According to BEEF-vdW, intermetallic Fr<sub>3</sub>Bi (space group Fm-3m, cubic) (remark: doubtful) has a density of states within about 0.2 eV of the Fermi energy of 0.401 states/eV per atom.
At the r²SCAN+rVV10 level, the (11-20) facet of W<sub>4</sub>C<sub>3</sub> (tungsten carbide) (space group R-3m, rhombohedral) (7.5 Å slab) shows a density of states within about 0.2 eV of the Fermi energy of 0.439 states/eV per atom.
At the GGA-PBEsol level, the (100) facet of intermetallic ZrPd<sub>3</sub> (space group I4/mmm, tetragonal) (4.0 Å slab) shows a density of states within about 0.2 eV of the Fermi energy of 0.757 states/eV per atom.
At the r²SCAN+rVV10 level, the (100) facet of perovskite calcium ferrate(IV) (space group Pnma, orthorhombic) (7.9 Å slab) shows a density of states within about 0.2 eV of the Fermi energy of 0.099 states/eV per atom, a spin polarization near the Fermi level of 98.67 % and a maximum site-projected spin moment of 3.332 μ_B.
According to HSE, C1 Hf2 N1 (space group P4/nmm, tetragonal) has a density of states within about 0.2 eV of the Fermi energy of 0.150 states/eV per atom.
According to MS-B86bl, intermetallic Sc<sub>4</sub>Pd<sub>2</sub>Al (space group R-3m, rhombohedral) has a density of states within about 0.2 eV of the Fermi energy of 0.766 states/eV per atom.
According to HSE12s, the (311) facet of L12 VRh<sub>3</sub> (6.8 Å slab) has a density of states within about 0.2 eV of the Fermi energy of 0.704 states/eV per atom.
At the HSE level, the (10-10) surface of CoNi2Zn (space group R-3m) (3.6 Å film) shows a density of states within about 0.2 eV of the Fermi energy of 0.326 states/eV per atom, a spin polarization near the Fermi level of -9.32 % and a maximum site-projected spin moment of 2.257 μ_B.
According to DFT-LDA, the (100) surface of VRuNiGa (space group I-4m2) (5.7 Å film) has a density of states within about 0.2 eV of the Fermi energy of 0.958 states/eV per atom.
At the r²SCAN level, MoNiB2 (space group P21/m) shows a density of states within about 0.2 eV of the Fermi energy of 0.246 states/eV per atom.
According to GGA-PBEsol, intermetallic Au<sub>2</sub>Sn<sub>3</sub> (space group P6<sub>3</sub>/mmc, hexagonal) has a density of states within about 0.2 eV of the Fermi energy of 0.437 states/eV per atom.
At the GGA-PBEsol level, intermetallic Co<sub>4</sub>Ni (space group Immm, orthorhombic) shows a density of states within about 0.2 eV of the Fermi energy of 1.095 states/eV per atom, a spin polarization near the Fermi level of -72.21 %, a shear modulus (VRH average) of 114.6 GPa, an aggregate Young's modulus Y (VRH) of 296.7 GPa, a maximum site-projected spin moment of 1.683 μ_B and a Poisson's ratio (Hill) of 0.294.
At the r²SCAN+D3(BJ)-ATM level, the (100) facet of intermetallic SrPd<sub>4</sub>In<sub>6</sub> (space group I-42m, tetragonal) (10.5 Å slab) shows a density of states within about 0.2 eV of the Fermi energy of 0.536 states/eV per atom.
At the GGA-PBEsol level, a (10-11) film of Fr2BiF6 (about 8 Å thick (on the ordered crystal's own axes), with Cl for the outermost F) shows a density of states within about 0.2 eV of the Fermi energy of 0.267 states/eV per atom.
At the HSE level, the (110) facet of ZrTaC (zirconium tantalum carbide) (space group C2/m, monoclinic) (12.1 Å slab) shows a density of states within about 0.2 eV of the Fermi energy of 0.507 states/eV per atom.
At the HSE level, Rh2InSn (space group I4/mmm) shows a density of states within about 0.2 eV of the Fermi energy of 0.328 states/eV per atom and a Fermi-surface average of v<sub>F</sub> of 7.488 10⁵ m/s.
At the r²SCAN level, the (010) facet of Ta<sub>2</sub>NiGe (tantalum nickel germanide) (space group P2<sub>1</sub>/m, monoclinic) (7.2 Å slab) shows a density of states within about 0.2 eV of the Fermi energy of 0.810 states/eV per atom.
At the TASK level, SrSn5 (space group Immm) shows a density of states within about 0.2 eV of the Fermi energy of 0.379 states/eV per atom.
According to DFT-LDA, the (11-20) facet of intermetallic HfAuAl (space group P6<sub>3</sub>/mmc, hexagonal) (6.7 Å slab) has a density of states within about 0.2 eV of the Fermi energy of 0.924 states/eV per atom.
At the r²SCAN level, the (100) facet of C1 N5 Nb2 Ti4 (space group C2/m, monoclinic) (4.5 Å slab) (remark: doubtful) shows a density of states within about 0.2 eV of the Fermi energy of 0.476 states/eV per atom.
At the HSE level, the (100) facet of P1 Te1 U1 (space group I4/mmm, tetragonal) (6.0 Å slab) shows a density of states within about 0.2 eV of the Fermi energy of 0.304 states/eV per atom, a spin polarization near the Fermi level of 15.91 % and a maximum site-projected spin moment of 2.082 μ_B.
At the r²SCAN+rVV10 level, the (311) facet of uranium trisilicide (space group Pm-3m, cubic) (12.0 Å slab) shows a density of states within about 0.2 eV of the Fermi energy of 1.002 states/eV per atom.
At the HSE level, the (100) facet of BaFeP (barium iron phosphide) (space group P4/nmm, tetragonal) (17.1 Å slab) shows a density of states within about 0.2 eV of the Fermi energy of 0.522 states/eV per atom.
At the GGA-PBEsol level, sodium ozonide (space group Imm2, orthorhombic) shows a density of states within about 0.2 eV of the Fermi energy of 0.361 states/eV per atom and a Fermi-surface average of v<sub>F</sub> of 2.106 10⁵ m/s.